Within HISS, a (110)-oriented slab of Ir<sub>4</sub>Rh<sub>4</sub>Ni (about 11 Å thick (on the ordered crystal's own axes), with Pd for the outermost Ir) is found to have a N(E) within ~0.2 eV of E<sub>F</sub> of 0.833 states/eV per atom.

Within mBEEF, the (100) surface plane of Ca<sub>2</sub>MgPd<sub>2</sub> [Immm, #71] (8.6 Å film) is found to have a N(E) within ~0.2 eV of E<sub>F</sub> of 0.492 states/eV per atom.

The (110) surface plane of MgAu<sub>2</sub>Sn [Fm-3m, #225] (7.1 Å film) was studied in HSE (remark: doubtful), where its N(E) within ~0.2 eV of E<sub>F</sub> equals 0.254 states/eV per atom.

Within GGA-PBEsol, the (100) surface of Sr7Ca3 [P-1] (11.1 Å film) (remark: doubtful) is found to have a N(E) within ~0.2 eV of E<sub>F</sub> of 1.375 states/eV per atom.

The (11-20) surface plane of InGaTe [P3m1, #156] (10.4 Å film) was studied in LDA, where its N(E) within ~0.2 eV of E<sub>F</sub> equals 0.294 states/eV per atom.

The (11-20) surface plane of Ca<sub>2</sub>LaN<sub>2</sub> [R-3m, #166] (3.7 Å film) was studied in r²SCAN, where its N(E) within ~0.2 eV of E<sub>F</sub> equals 0.242 states/eV per atom.

The (100) surface plane of Zr<sub>3</sub>FeCu [C2/m, #12] (11.8 Å film) was studied in HSE, where its N(E) within ~0.2 eV of E<sub>F</sub> equals 0.575 states/eV per atom.

Within GGA-PBEsol, the (11-20) surface plane of FeCo<sub>5</sub>Pd [R3m, #160] (6.3 Å film) is found to have a N(E) within ~0.2 eV of E<sub>F</sub> of 1.127 states/eV per atom, a spin polarisation near the Fermi level of -71.84 % and a maximum spin magnetic moment on a single atom of 2.947 μ_B.

Within r2SCAN+SOC, the (100) surface plane of Ag<sub>8</sub>As [I4/mmm, #139] (17.3 Å film) is found to have a N(E) within ~0.2 eV of E<sub>F</sub> of 0.313 states/eV per atom.

Within HISS, the (110) surface plane of IrPt<sub>8</sub> [I4/mmm, #139] (5.9 Å film) is found to have a N(E) within ~0.2 eV of E<sub>F</sub> of 0.713 states/eV per atom.

Within GGA-PBEsol, a (110)-oriented slab of HfPd<sub>2</sub>Sn (about 9 Å thick) is found to have a N(E) within ~0.2 eV of E<sub>F</sub> of 0.601 states/eV per atom.

Within vdW-DF-C09, the (101) surface plane of Hf<sub>5</sub>SnSb<sub>2</sub> [I4/mcm, #140] (12.5 Å film) is found to have a N(E) within ~0.2 eV of E<sub>F</sub> of 0.825 states/eV per atom.

Within r²SCAN, the (11-20) surface plane of zeta-Ti<sub>4</sub>N<sub>3</sub> (5.9 Å film) is found to have a N(E) within ~0.2 eV of E<sub>F</sub> of 0.667 states/eV per atom.

The (110) surface of Hf2Nb3TiC6 [C2/m] (9.0 Å film) was studied in GGA-PBEsol, where its N(E) within ~0.2 eV of E<sub>F</sub> equals 0.276 states/eV per atom.

Within GAM, a (110)-oriented slab of MnAu<sub>2</sub>Zn (about 9 Å thick) is found to have a N(E) within ~0.2 eV of E<sub>F</sub> of 0.445 states/eV per atom, a spin polarisation near the Fermi level of -15.76 % and a maximum spin magnetic moment on a single atom of 4.264 μ_B.

The (10-10) surface plane of MgAu<sub>2</sub>Ga [P6<sub>3</sub>/mmc, #194] (3.8 Å film) was studied in r²SCAN (remark: doubtful), where its N(E) within ~0.2 eV of E<sub>F</sub> equals 0.322 states/eV per atom.